First-principles data

compound	symmetry	system	theory	result
AgSnTeSe	R-3m, rhombohedral	-	r²SCAN+rVV10	permittivity at 633 nm (ε1) 11; permittivity at 633 nm (ε2) 9.0
Ru2ZnP	Cmcm, orthorhombic	Ru-99 Moessbauer spectrometry	r2SCAN meta-GGA	isomer shift against Ru metal (Ru) -0.59 mm/s; quadrupole coupling (Ru) -0.14 mm/s; field gradient Vzz (Ru) -1.77 ×10²¹ V/m²; field gradient's asymmetry (Ru) 0.63